LAK gives ordered Ta0.5Nb0.5Co2Al (P4/mmm) (remark: doubtful: it includes the strain energy of another functional's geometry) an energy relative to the composition-weighted average of NbCo2Al and TaCo2Al in their Fm-3m forms of -0.169 meV/atom.
LAK predicts that ordered Ta0.25Nb0.75Co2Al (Pm-3m) (remark: doubtful: it includes the strain energy of another functional's geometry) has an energy relative to the composition-weighted average of NbCo2Al and TaCo2Al in their Fm-3m forms of -0.121 meV/atom.